Mg₃Zr₅ (#38) was studied in r²SCAN, where its density equals 4.82 g/cm³, its energy above competing phases equals 117 meV/atom, its cohesive energy equals 4.09 eV/atom and its states at Fermi level equals 1.05 per eV per atom.
Within r²SCAN, Ba₂W₃O₁₀ (#12) is found to have a density of 8.07 g/cm³, an energy above competing phases of 53 meV/atom, a cohesive energy of 6.43 eV/atom and a states at Fermi level of 0.04 per eV per atom.